Computed values

Au4 Cu1 K1 S3 (Ibam, orthorhombic) / r2SCAN+rVV10 / net magnetic moment: 0.0 μB/atom
Ba1 S3 Ti1 (C222₁, orthorhombic) / r²SCAN / density: 4.01 g/cm³ / cohesive energy: 5.05 eV/atom